Computed values

* SiO2(101) (α-cristobalite, 4.9 single silanols/nm²), reaction Y-O-H* + SiCl4 → Y-O-SiCl3* + HCl (next cycle's ligand exchange; following O-H* + YCp3 → O-Y(C5H5)2* + CpH and then O-Y(C5H5)2* + H2O → O-Y(C5H5)(OH)* + CpH and then O-Y(C5H5)(OH)* + H2O → O-Y(OH)2* + CpH; the grafted Y is bonded to three O and one OH of the surface), periodic cell with a 1.63 nm² cross section: transition-state theory on rev-vdW-DF2//r2SCAN+rVV10 (remark: r2SCAN+rVV10 missed its lab check on barriers; a barrierless path may exist; a higher saddle may lie on the way; a surface group had already gained or lost an atom, unlike in the equation; the starting fragment isn't quite the equation's) log10 of the rate constant of crossing the barrier in s⁻¹ (from the adsorbed state, 400 °C) 8.9
* hydroxylated monoclinic HfO2(001), with 7.6 bridging OH per nm², reaction O-H* + AlCl3 → O-AlCl2* + HCl (first ligand exchange), 1.06 nm² cell: transition-state theory on RPBE//r2SCAN+rVV10 (remark: r2SCAN+rVV10 missed its lab check on barriers) log10 of the rate constant of crossing the barrier in s⁻¹ (from the adsorbed state, 100 °C) 2.0, log10 of the rate constant of crossing the barrier in s⁻¹ (from the adsorbed state, 200 °C) 4.2, log10 of the rate constant of crossing the barrier in s⁻¹ (from the adsorbed state, 300 °C) 5.7, log10 of the rate constant of crossing the barrier in s⁻¹ (from the adsorbed state, 400 °C) 6.7
* diamond(001)-2×1 with the rest of the surface covered by H, reaction BH2* → BH* + H* (decomposition of an adsorbed fragment; the group's H moves to a surface C atom that is bonded to its site) at the two atoms of one dimer (C-BH2 and bare C), 1.01 nm² slab cell: transition-state theory on RPBE//r2SCAN+rVV10 (remark: r2SCAN+rVV10 missed its lab check on barriers; the surface rearranged as it relaxed) log10 of the rate constant of crossing the barrier in s⁻¹ (700 °C) 7.8, log10 of the rate constant of crossing the barrier in s⁻¹ (900 °C) 8.7, log10 of the rate constant of crossing the barrier in s⁻¹ (1100 °C) 9.4
* (0001) surface of β-Si3N4 covered with NH2 (6.0 nm⁻²) and NH (6.0 nm⁻²), reaction N-Zr(NH2)2(NMe2)* + NH3 → N-Zr(NH2)3* + HNMe2 (co-reactant's ligand exchange; following N-H* + Zr(NMe2)4 → N-Zr(NMe2)3* + HNMe2 and then N-Zr(NMe2)3* + NH3 → N-Zr(NH2)(NMe2)2* + HNMe2 and then N-Zr(NH2)(NMe2)2* + NH3 → N-Zr(NH2)2(NMe2)* + HNMe2; the grafted Zr is bonded to one N, one NH and one NH2 of the surface), periodic cell with a 1.50 nm² cross section: transition-state theory on rev-vdW-DF2//r2SCAN+rVV10 (remark: r2SCAN+rVV10 missed its lab check on barriers; the products lie above the transition state) log10 of the rate constant of crossing the barrier in s⁻¹ (from the adsorbed state, 300 °C) 6.4, log10 of the rate constant of crossing the barrier in s⁻¹ (from the adsorbed state, 400 °C) 7.3
* (OH + H)/Si(100)-(2×1) at one pair per dimer with all OH along the same edge of the row, reaction O-H* + O-Sn(NMe2)3* → (O)2Sn(NMe2)2* + HNMe2 (later ligand exchange; following O-H* + Sn(NMe2)4 → O-Sn(NMe2)3* + HNMe2; the grafted Sn is bonded to one O of the surface), periodic cell with a 1.18 nm² cross section: transition-state theory on HSE06-D3(BJ)//r2SCAN+rVV10 (remark: r2SCAN+rVV10 missed its lab check on barriers; may be largely strain) log10 of the rate constant of crossing the barrier in s⁻¹ (100 °C) 7.4, log10 of the rate constant of crossing the barrier in s⁻¹ (200 °C) 8.5, log10 of the rate constant of crossing the barrier in s⁻¹ (300 °C) 9.1, log10 of the rate constant of crossing the barrier in s⁻¹ (400 °C) 9.6
* 4H-SiC(0001), with one OH on each top Si atom, reaction O-H* + AlMe3 → O-AlMe2* + CH4 (first ligand exchange), 0.98 nm² cell: transition-state theory on HSE06-D3(BJ)//r2SCAN+rVV10 (remark: r2SCAN+rVV10 missed its lab check on barriers; a lower path may exist; on the hexagonally stacked one of this polytype's two terraces) log10 of the rate constant of crossing the barrier in s⁻¹ (from the adsorbed state, 300 °C) 8.3, log10 of the rate constant of crossing the barrier in s⁻¹ (from the adsorbed state, 400 °C) 8.9
* H-Ge(100) surface (2×1, 1 H on each dimer atom), etch step (*Ge)2(*GeH)Ge(OH) + H2O(g) + H2O(g) → (*Ge)(*GeH)Ge(OH)2 + *GeH + H2O(g) (H2O breaking the Ge-Ge back bond, with a second H2O as the proton's relay), periodic slab with a lateral area of 1.28 nm²: transition-state theory on rev-vdW-DF2//r2SCAN+rVV10 (remark: r2SCAN+rVV10 missed its lab check on barriers) log10 of the rate constant of crossing the barrier in s⁻¹ (from the adsorbed state, 25 °C) -15.8, log10 of the rate constant of crossing the barrier in s⁻¹ (from the adsorbed state, 250 °C) -4.1, log10 of the rate constant of crossing the barrier in s⁻¹ (from the adsorbed state, 600 °C) 2.1
* AlN(10-10) with Al-NH2 and N-H surface groups, one on each top Al and N atom, reaction N-AlMe(OiPr)* + NH2 → N-Al(NH2)(OiPr)* + Me (ligand's substitution by a radical; following N-H* + AlMe2(OiPr) → N-AlMe(OiPr)* + CH4; the grafted Al is bonded to one N and one NH2 of the surface), 0.93 nm² slab cell: transition-state theory on r2SCAN+rVV10 (remark: not checked against measurements) log10 of the rate constant of crossing the barrier in s⁻¹ (from the adsorbed state, 300 °C) 1.5, log10 of the rate constant of crossing the barrier in s⁻¹ (from the adsorbed state, 400 °C) 3.1